DFT results

- AsB$_2$N (P-4m2, #115): r²SCAN θ$_D$^el 952.5 K
- ScGe2NbO8 (I-4m2): PBEsol θ$_D$^el 610.0 K
- SnSiO4 (C2): SevenNet-l3i5+D3(BJ) (machine-learned potential) θ$_D$^el 239.7 K
- FeMn$_3$ (Pm-3m, #221): PET-OMat-S (machine-learned potential) θ$_D$^el 467.3 K
- Ga4AlAs5 (I-4): PET-OMat-S+D3(BJ) (machine-learned potential) θ$_D$^el 330.4 K
- Ge$_2$Si$_9$Sn (Cm, #8): PET-OMAD-S (machine-learned potential) θ$_D$^el 428.6 K
- NbO$_8$TaY$_2$ (P2, #3): MACE-MPA-0 (machine-learned potential) θ$_D$^el 445.3 K
- AsIn$_2$P (Pmn2$_1$, #31): GFN1-xTB (tight binding) θ$_D$^el 218.1 K
- Al$_2$CaO$_6$Sn (R-3, #148): PBEsol θ$_D$^el 580.0 K
- Zn3CdS4 (P-43m): PBEsol+D3(BJ) θ$_D$^el 298.4 K
- FeW$_3$ (Fm-3m, #225): PBEsol θ$_D$^el 357.3 K
- Ge$_3$Si (P-4m2, #115): PET-OMat-S (machine-learned potential) θ$_D$^el 380.4 K
- B$_3$GaP$_3$Sb (R3m, #160): PBEsol (remark: doubtful: the k-mesh, or the interpolation on it, may be too coarse) θ$_D$^el 604.0 K
- CoPd2Ni (Cmmm): EAM (force field) θ$_D$^el 329.7 K
- CrNPW (P3m1, #156): PET-OMat-S (machine-learned potential) θ$_D$^el 542.6 K
- Al$_8$Co$_3$Cu$_3$Ni$_2$ (Pmm2, #25): MACE-MPA-0 (machine-learned potential) θ$_D$^el 493.9 K
- N$_6$NbW$_2$Zr$_3$ (Cm, #8): MACE-MPA-0 (machine-learned potential) θ$_D$^el 470.5 K
- BiFeO$_6$RuTi (R3, #146): SevenNet-l3i5 (machine-learned potential) θ$_D$^el 300.0 K
- AlAsGaN (P222$_1$, #17): PBE θ$_D$^el 414.9 K
- L12 Pd$_3$Pt: PBE θ$_D$^el 251.6 K
- Ga2Al3As5 (Cm): PET-OMat-S (machine-learned potential) θ$_D$^el 354.9 K
- Ba$_2$BiCaN (P4/mmm, #123): PET-OMAD-S (machine-learned potential) θ$_D$^el 238.7 K
- AsGa$_2$P (Pmn2$_1$, #31): PBEsol θ$_D$^el 374.6 K
- 2H-SiC (P63mc): GFN1-xTB (tight binding) θ$_D$^el 987.2 K; vs measured: SiC (3C, F-43m): Debye temperature = 1200 K
- H$_4$KNa$_3$ (Pm-3m, #221): PBEsol+D3 θ$_D$^el 431.6 K
- IrO$_4$Ru (Cmmm, #65): PBEsol θ$_D$^el 503.0 K
- Na3LiB4O8 (P1): SevenNet-l3i5 (machine-learned potential) θ$_D$^el 441.5 K
- C$_2$WZr (P-6m2, #187): PBEsol θ$_D$^el 566.4 K
- Sn2Ge2Te3Se (Cm): MACE-MPA-0 (machine-learned potential) θ$_D$^el 157.8 K
- Pt$_5$Rh$_3$ (I4/mmm, #139): PBEsol θ$_D$^el 335.3 K
- L10 CuNi (P4/mmm): PBEsol θ$_D$^el 423.8 K
- Si$_3$Sn (Fmm2, #42): GFN1-xTB (tight binding) θ$_D$^el 311.3 K